First-principles data

Within r²SCAN, CrO6Sc2 (C222, no. 21) is found to have a net spin moment of 0.0 μ_B/atom.
SrLaNi4P4 (P4/mmm) was studied in r²SCAN, where its net spin moment equals 0.0 μ_B/atom.
Within r2SCAN+D4, Cl2Te (C2, no. 5) is found to have a net spin moment of 0.0 μ_B/atom.
Within r²SCAN, FeSTi (F-43m, no. 216) is found to have a net spin moment of 0.0 μ_B/atom.
Within r2SCAN+rVV10, Na3S3Sn (C2/m, no. 12) is found to have a net spin moment of 0.0 μ_B/atom.
Within HSE06, O6TeY2 (P321, no. 150) is found to have a net spin moment of 0.0 μ_B/atom.
Within r2SCAN+rVV10, HRbS (P4/nmm, no. 129) is found to have a net spin moment of 0.0 μ_B/atom.
Within r²SCAN, Ga3In6KNi2 (P6/mmm, no. 191) is found to have a net spin moment of 0.0 μ_B/atom.
Within r²SCAN, AuSbTe (C2/m, no. 12) is found to have a net spin moment of 0.0 μ_B/atom.
Within r2SCAN+rVV10, BaHfCl6 (P-31c) is found to have a net spin moment of 0.0 μ_B/atom.
Within PBE, BeAlB4 (Cmmm) is found to have a net spin moment of 0.0 μ_B/atom.
Within rev-vdW-DF2, BrClPd (P2_1, no. 4) is found to have a net spin moment of 0.0 μ_B/atom.
InSeCl (R3m) was studied in r2SCAN+rVV10, where its net spin moment equals 0.0 μ_B/atom.
Sc3Zr (P63/mmc) was studied in PBEsol, where its net spin moment equals 0.0 μ_B/atom.
ClI (P2_1/c, no. 14) was studied in HSE06+D3, where its net spin moment equals 0.0 μ_B/atom.
Within r²SCAN, Nb2W (I4/mmm, no. 139) is found to have a net spin moment of 0.0 μ_B/atom.